1. elemental silicon (Si), substitutional chlorine atom, overall spin moment 0 μB when the defect charge is +1, 1 μB when it is 0: HSE06 (remark: the spin is unsure; may be a broken-symmetry spin state; from an extrapolated curve; such barriers missed their lab check, and real ones can be far lower) classical hole trapping barrier from configuration-coordinate potential energy curves, defect charge 0 before capture 1.90 eV
2. m-hafnium dioxide, nitrogen substituting for oxygen, 3-fold Hf-coordinated O site, mean distance 2.08 Å, total magnetic moment 1 μB for q = +6 and 0 μB for q = +5, metastable configuration for q = +5: r2SCAN (remark: it has rearranged away from the named sites; an unsure charge correction; one charge would lose its carrier to a band; the host also self-traps holes; such barriers missed their lab check, and real ones can be far lower) classical hole trapping barrier from configuration-coordinate potential energy curves, defect charge +5 before capture 0.62 eV
3. β-trisilicon tetranitride [P63/m], titanium substituting for silicon, overall spin moment 0 μB when the defect charge is 0, 1 μB when it is -1: HSE06 (remark: such barriers missed their lab check, and real ones can be far lower) classical thermal barrier for electron capture from the 1D configuration-coordinate model, starting charge state 0 0.76 eV, electron capture barrier from Marcus theory (initial charge state 0) 0.65 eV
4. 4H-SiC [P63mc], W on Si's site, on the quasi-cubic site of Si, net spin 0 μB at charge +2 and 1 μB at charge +1: DD-r2SCAN (remark: such barriers missed their lab check, and real ones can be far lower) classical hole trapping barrier from configuration-coordinate potential energy curves, defect charge +1 before capture 0.46 eV, Marcus-theory energy barrier to hole capture, initial charge +1 0.46 eV
5. gallium mononitride (GaN), phosphorus substituting for nitrogen, overall spin moment 1 μB when the defect charge is +1, 0 μB when it is 0: HSE06 (remark: from an extrapolated curve; such barriers missed their lab check, and real ones can be far lower) classical hole trapping barrier from configuration-coordinate potential energy curves, defect charge 0 before capture 0.02 eV, Marcus-theory energy barrier to hole capture, initial charge 0 0.03 eV
6. β-gallia [C2/m], tellurium substituting for oxygen, O site surrounded by 3 Ga atoms averaging 1.91 Å away, m_tot(q = +4) = 0 μB, m_tot(q = +3) = 1 μB: DD-r2SCAN (remark: the same atoms are lower as another defect; a lower electronic state was found; one charge is never the lowest (negative U); one vibration describes it poorly; an unsure charge correction; from an extrapolated curve; such barriers missed their lab check, and real ones can be far lower) classical thermal barrier for electron capture from the 1D configuration-coordinate model, starting charge state +4 0.15 eV, electron capture barrier from Marcus theory (initial charge state +4) 0.07 eV
7. alpha-aluminium oxide [R-3c], phosphorus substituting for aluminum, overall spin moment 1 μB when the defect charge is -1, 0 μB when it is -2: DD-r2SCAN (remark: such barriers missed their lab check, and real ones can be far lower) classical thermal barrier for electron capture from the 1D configuration-coordinate model, starting charge state -1 0.26 eV, electron capture barrier from Marcus theory (initial charge state -1) 0.09 eV
8. indium gallium zinc oxide (InGaZnO4) [P2/m], gallium–oxygen divacancy, cation-ordered structure, O site coordinated by 2 Ga + 2 Zn, average distance 1.99 Å, total magnetic moment 1 μB for q = +2 and 2 μB for q = +1, metastable configuration for q = +2: HISS (remark: may be a broken-symmetry spin state; one charge is never the lowest (negative U); such barriers missed their lab check, and real ones can be far lower) classical hole trapping barrier from configuration-coordinate potential energy curves, defect charge +1 before capture 0.02 eV, Marcus-theory energy barrier to hole capture, initial charge +1 0.02 eV
9. alpha-quartz SiO2 [P3221], Be on Si's site, net spin 1 μB at charge -1 and 0 μB at charge -2: r2SCAN (remark: such barriers missed their lab check, and real ones can be far lower) classical hole trapping barrier from configuration-coordinate potential energy curves, defect charge -2 before capture 1.79 eV, Marcus-theory energy barrier to hole capture, initial charge -2 1.41 eV
10. m-zirconium oxide, mercury substituting for zirconium, net magnetization 0 μB (q = 0), 1 μB (q = -1), metastable geometry for q = 0: HISS (remark: a lower electronic state was found; one charge is never the lowest (negative U); the carrier changes its orbital on the way; the host also self-traps holes; from an extrapolated curve; such barriers missed their lab check, and real ones can be far lower) classical hole trapping barrier from configuration-coordinate potential energy curves, defect charge -1 before capture 0.06 eV